Formula	Case	Theory	Remark	log10 of the forward rate constant from the adsorbed state (s⁻¹) at 250 °C
a-SiO<sub>2</sub> (4.1 OH/nm²)	reaction O-H* + HfCpCl3 → O-HfCl3* + CpH (HfCpCl3 = trichloro(cyclopentadienyl)hafnium) at a full inhibitor layer of (dimethylamino)trimethylsilane (bound by SiMe3(NMe2) + H* → SiC3H9* + C2H7N; 2.8 per nm²), 1.45 nm² supercell, gas pressure 10 Pa	transition-state theory on HSE06-D3(BJ)//r2SCAN+rVV10	not checked against measurements; a higher saddle may lie on the way; one patch of a glass that a learned potential made; the slab has a lower form; with estimated vibrations	-17.1
amorphous HfO2 with 6.7 OH per nm²	reaction butanal → butanal* (bound by its C and its O), 1.19 nm² cell, gas at 10 Pa	transition-state theory on ωB97M-V//r2SCAN+rVV10	r2SCAN+rVV10 missed its lab check on sticking probabilities; one patch of a glass that a learned potential made; with estimated vibrations	7.6
a-Al<sub>2</sub>O<sub>3</sub> (7.2 OH/nm²)	reaction CF3C2H4SH → C3H4F3S* + H* (by S-H scission), 1.11 nm² supercell, gas pressure 10 Pa	transition-state theory on ωB97M-V//r2SCAN+rVV10	r2SCAN+rVV10 missed its lab check on sticking probabilities; a lower path may exist; one patch of a glass that a learned potential made; the slab has a lower form; with estimated vibrations	1.6
Si(100) (2×1) reconstructed surface with every dimer atom capped by one H	reaction Si-H* + Ge2H6 → Si-GeH2(GeH3)* + H2, 1.18 nm² supercell, gas pressure 10 Pa	transition-state theory on rev-vdW-DF2//r2SCAN+rVV10	this method missed its lab check on sticking probabilities; with estimated vibrations	-6.3
(0001) surface of β-Si<sub>3</sub>N<sub>4</sub> with 6.0 OH and 6.0 NH groups per square nanometre	reaction N-H* + Hf(NMe2)4 → N-Hf(NMe2)3* + HNMe2 (Hf(NMe2)4 = tetrakis(dimethylamido)hafnium) at a full inhibitor layer of (dimethylamino)trimethylsilane (bound by SiMe3(NMe2) + H* → SiC3H9* + C2H7N; 2.0 per nm²), 1.50 nm² supercell, gas pressure 10 Pa	transition-state theory on optB88-vdW//r2SCAN+rVV10	not checked against measurements; from a constrained structure, not a true saddle; the slab has a lower form; with estimated vibrations	-44.7
bare W(110)	reaction HfCp(NMe2)3 → Hf(C5H5)(NMe2)2* + NMe2* (HfCp(NMe2)3 = (cyclopentadienyl)tris(dimethylamido)hafnium) at a full inhibitor layer of ethanethiol (bound by EtSH → C2H5S* + ½ H2; 6.1 per nm²), less one molecule per cell,, 1.48 nm² cell, gas at 10 Pa	transition-state theory on rev-vdW-DF2//r2SCAN+rVV10	not checked against measurements; from a constrained structure, not a true saddle; the inhibitors move aside, over an unknown barrier; with estimated vibrations	-23.5
clean Ru(0001) surface	reaction Ru(tmm)(CO)3 → Ru(tmm)(CO)2* + CO* (Ru(tmm)(CO)3 = tricarbonyl(trimethylenemethane)ruthenium) at a full inhibitor layer of butylamine (bound by BuNH2 → C4H10N* + ½ H2; 2.5 per nm²), 1.57 nm² supercell, gas pressure 10 Pa	transition-state theory on rev-vdW-DF2//r2SCAN+rVV10	not checked against measurements; from a constrained structure, not a true saddle; the inhibitors move aside, over an unknown barrier; the rate leaves out the wait in a deeper state, so may be far too fast; the top may be a constrained point on the way into the layer; with estimated vibrations	2.0
amorphous TiO2 with 4.1 OH per nm²	reaction Ru(tmm)(CO)3 → Ru(tmm)(CO)2* + CO (Ru(tmm)(CO)3 = tricarbonyl(trimethylenemethane)ruthenium) at a full inhibitor layer of ethanol (bound by EtOH + OH* → C2H5O* + H2O; 4.1 per nm²), less one molecule per cell,, 1.46 nm² cell, gas at 10 Pa	transition-state theory on rev-vdW-DF2//r2SCAN+rVV10	not checked against measurements; an unconfirmed saddle; one patch of a glass that a learned potential made; with estimated vibrations	-3.7
clean Mo(110) surface	reaction MoCp2H2 → C10H11Mo* + H* (by C-H scission; MoCp2H2 = bis(cyclopentadienyl)dihydridomolybdenum) at a full inhibitor layer of butanethiol (bound by BuSH → C4H9S* + ½ H2; 5.9 per nm²), 1.54 nm² supercell, gas pressure 10 Pa	transition-state theory on optB88-vdW//r2SCAN+rVV10	not checked against measurements; a structure isn't fully relaxed; from a constrained structure, not a true saddle; the inhibitors move aside, over an unknown barrier; with estimated vibrations	-38.3
amorphous MoO<sub>3</sub> with an OH density of 4.1 nm⁻², as a model of native Mo oxide	reaction HfCp2Me2 → Hf(C5H5)2Me* + Me* (HfCp2Me2 = bis(cyclopentadienyl)dimethylhafnium), 1.46 nm² supercell, gas pressure 10 Pa	transition-state theory on rev-vdW-DF2//r2SCAN+rVV10	this method missed its lab check on sticking probabilities; an upper limit; from a constrained structure, not a true saddle; one patch of a glass that a learned potential made; with estimated vibrations	3.2
clean Cu(111) surface	reaction Hf(NMe2)4 → Hf(NMe2)3* + NMe2* (Hf(NMe2)4 = tetrakis(dimethylamido)hafnium) at a full inhibitor layer of ethanol (bound by EtOH → C2H5O* + ½ H2; 4.7 per nm²), less one molecule per cell,, 1.48 nm² supercell, gas pressure 10 Pa	transition-state theory on optB88-vdW//r2SCAN+rVV10	not checked against measurements; an unconfirmed saddle; the inhibitors move aside, over an unknown barrier; with estimated vibrations	3.9
clean TiN(100)	reaction toluidine → C7H8N* + H* (by C-H scission, with the H going to the surface's N; toluidine = p-toluidine), 1.16 nm² supercell, gas pressure 10 Pa	transition-state theory on rev-vdW-DF2//r2SCAN+rVV10	this method missed its lab check on sticking probabilities; with estimated vibrations	2.0